Q: What does harmonic transition-state theory on rev-vdW-DF2 give for the reaction Rh(acac)(cod)* → Rh(CH3C(O)CHC(CH2)O)(cod)* + H* on Rh(211) precovered with 7.9 O per nm² (1.78 nm² cell, acac: acetylacetonate, cod: 1,5-cyclooctadiene) (remark: this method missed its lab check on clean surfaces' barriers; the surface itself rearranges; may be too fast, as any rise to the separated fragments isn't counted)?
A: The log10 of the forward rate coefficient in s⁻¹ at 200 °C is -0.7, the log10 of the forward rate coefficient in s⁻¹ at 300 °C is 1.6 and the log10 of the forward rate coefficient in s⁻¹ at 400 °C is 3.3.

Task: estimate the harmonic transition-state theory on optB88-vdW//rev-vdW-DF2 result for MoOF₄(ads) → MoOF₃(ads) + F(ads) on Mo(110) at a CH₃ precoverage of 7.1 nm⁻² (simulation cell of 1.12 nm² in the surface plane) (remark: the same calculation in rev-vdW-DF2 missed its lab check on clean surfaces' barriers; the layer rearranges into a higher form than its reference, and a lower one may exist; the barrier may be too high, as the path starts above the reactants' lowest state; may be too fast, as any rise to the separated fragments isn't counted).
Answer: log10 of the forward rate coefficient in s⁻¹ at 200 °C 8.8, log10 of the forward rate coefficient in s⁻¹ at 300 °C 9.5 and log10 of the forward rate coefficient in s⁻¹ at 400 °C 10.0

Q: What does harmonic transition-state theory on rev-vdW-DF2 give for the reaction Ru(C6H6)(chd)* → Ru(cyclo[CCHCHCHCHCH])(chd)* + H* on Ru(10-15) precovered with 5.9 O per nm² (1.69 nm² cell, chd: 1,3-cyclohexadiene) (remark: this method missed its lab check on clean surfaces' barriers; the layer rearranges into a higher form than its reference, and a lower one may exist; an adsorbate's ring lies on the surface, and has nearly left its metal; the search may have missed a lower arrangement of the layer; may be too fast, as any rise to the separated fragments isn't counted)?
A: The log10 of the forward rate coefficient in s⁻¹ at 200 °C is 8.6, the log10 of the forward rate coefficient in s⁻¹ at 300 °C is 9.4 and the log10 of the forward rate coefficient in s⁻¹ at 400 °C is 10.0.

Task: estimate the harmonic transition-state theory on rev-vdW-DF2 result for the hydrogenation of hfac* by HCOOH* to hfacH* and HCOO* on Ir(100) (Hhfac: hexafluoroacetylacetone (enol), hfac: hexafluoroacetylacetonate) (remark: this method missed its lab check on barriers).
Answer: log10 of the forward rate coefficient in s⁻¹ per surface site at 200 °C, for unit coverages of the reactants 11.3, log10 of the forward rate coefficient in s⁻¹ per surface site at 300 °C, for unit coverages of the reactants 11.4, log10 of the forward rate coefficient in s⁻¹ per surface site at 400 °C, for unit coverages of the reactants 11.5 and lg(k_rev/s⁻¹) at 300 °C, site-normalised, unit coverages 7.0

Q: What does harmonic transition-state theory on RPBE//rev-vdW-DF2 give for Al(CH₃CH(CH₂)CH₃)3Br* ⟶ Al(CH₃CH(CH₂)CH₃)2Br* + CH₃CH(CH₂)CH₃* over Al-terminated D023-ZrAl₃(110) (remark: only an estimate, as no saddle converged)?
A: The log10 of the forward rate coefficient in s⁻¹ at 200 °C is 10.3, the log10 of the forward rate coefficient in s⁻¹ at 300 °C is 10.7, the log10 of the forward rate coefficient in s⁻¹ at 400 °C is 11.0 and the lg(k_rev/s⁻¹) at 300 °C, site-normalised, unit coverages is 7.0.

Q: What does harmonic transition-state theory on optB88-vdW//rev-vdW-DF2 give for the reaction Ru(acac)3* → Ru(acac)2* + acac* on Al-terminated RuAl(100) precovered with 11.2 H per nm² (1.61 nm² cell, acac: acetylacetonate) (remark: the same calculation in rev-vdW-DF2 missed its lab check on clean surfaces' barriers; may be too fast, as any rise to the separated fragments isn't counted)?
A: The log10 of the forward rate coefficient in s⁻¹ at 200 °C is 6.8, the log10 of the forward rate coefficient in s⁻¹ at 300 °C is 8.1 and the log10 of the forward rate coefficient in s⁻¹ at 400 °C is 9.0.

Task: estimate the harmonic transition-state theory on rev-vdW-DF2 result for the reaction Ni(EtCp)2* → Ni(EtCp)* + (EtCp)* on Ni/Si-terminated NiSi(111) precovered with 5.2 Cl per nm² (simulation cell of 1.54 nm² in the surface plane) (remark: this method missed its lab check on clean surfaces' barriers; the layer rearranges into a higher form than its reference, and a lower one may exist; the search may have missed a lower arrangement of the layer; a lower path may have been missed; DFT didn't follow the whole path; the saddle is mainly another motion than the bond's breaking; may be too fast, as any rise to the separated fragments isn't counted).
Answer: log10 of the forward rate coefficient in s⁻¹ at 200 °C 0.1, log10 of the forward rate coefficient in s⁻¹ at 300 °C 2.2 and log10 of the forward rate coefficient in s⁻¹ at 400 °C 3.7

Task: estimate the harmonic transition-state theory on r2SCAN+rVV10//rev-vdW-DF2 result for the reaction AlHF* → AlF* + H* on Al-terminated NiAl(100) (remark: the same calculation in rev-vdW-DF2 missed its lab check on barriers).
Answer: log10 of the forward rate coefficient in s⁻¹ at 200 °C 8.5, log10 of the forward rate coefficient in s⁻¹ at 300 °C 9.3, log10 of the forward rate coefficient in s⁻¹ at 400 °C 9.9 and lg(k_rev/s⁻¹) at 300 °C, site-normalised, unit coverages 7.1